With GGA-PBEsol, we obtain for ordered Ga₀.₆Al₀.₄As in R3m (remark: without LO-TO splitting) a highest-frequency Γ mode without LO–TO splitting of 376 cm^-1. Calculations on SrMo₂Si₂C in P4/mmm with SCAN (remark: doubtful: it includes the strain energy of another functional's geometry) yield an enthalpy of formation of -0.29 eV atom⁻¹. Calculations on WHfNbO6 in P312 (on the lattice of WHfTiO6) with DFT-LDA yield an average DOS within approximately ±0.2 eV of the Fermi level of 0.748 states/eV per atom. Calculations on Ga₃BN₃P in P3m1 with B3PW91 yield a calculated bandgap energy of 1.82 eV. Calculations on Sn₈SSe₆Te in Cmmm with HSE yield a calculated bandgap energy of 0.00 eV. Calculations on MgZn₃Se₂Te₂ in P3m1 (biaxial ε_∥ = -1.2%, (0001) plane) with vdW-DF2 yield a mean atomic volume of 29.3 Å³ per atom. Calculations on calcium aluminum bismuth oxide (Ca₂AlBiO₆) in I4/m with r²SCAN yield an effective mass of electrons of 0.41 mₑ. With DFT-LDA, we obtain for titanium platinum selenide (TiPt₂Se₆) in P-3m1 (at 8 GPa) a calculated bandgap energy of 0.00 eV. With HSE, we obtain for ScLa2Ga3 in P4/mmm an incompressibility of 63 GPa. With GFN1-xTB (tight binding), we obtain for WMoS₂Se₂ in P-6m2 (remark: doubtful: it relaxed to a cell whose proportions differ from the given one's by over 8%) a m_h* (harmonic average over directions) of 1.048 mₑ, a G_H of 29.80 GPa, an E_VRH of 75.44 GPa, a C11 of 166.5 GPa and a C12 of 31.84 GPa. Calculations on nickel aluminum silicide (NiAl₄Si) in P4/mmm with GGA-PBEsol yield a lowest zone-centre optic mode frequency (negative when imaginary) of 178.8 cm^-1. Calculations on the Sc-Rh-Ag compound ScRh₂Ag in P4/mmm with r²SCAN yield a mean atomic volume of 15.6 Å³ per atom. Calculations on potassium lithium thallium oxide (KLiTl₂O₂) in Cm with MACE-MPA-0 (machine-learned potential) yield a mean atomic volume of 22.0 Å³ per atom. With PET-MAD-S 1.6 (machine-learned potential), we obtain for lithium barium antimonide (LiBaSb) in P4/nmm a C44 of 18.65 GPa, a ν_VRH of 0.227, a longitudinal sound velocity v_l (polycrystalline) of 3.515 km s⁻¹, a polycrystalline transverse sound velocity of 2.090 km s⁻¹ and a θ_D^el of 219.5 K. Calculations on calcium gallium aluminum sulfide (CaGaAlS₄) in Cmcm with DFT-LDA yield an enthalpy of formation of -1.33 eV atom⁻¹. With r²SCAN, we obtain for Ba2OsBiO6 in R-3 (remark: not the ground state) a mean atomic volume of 15.4 Å³ per atom.